DFT results

HSE03 run on CuPtZr4 in P4/mmm, No. 123 finished: D(E) averaged from about 0.4 eV below to about 0.4 eV above EF = 0.565 states/eV per atom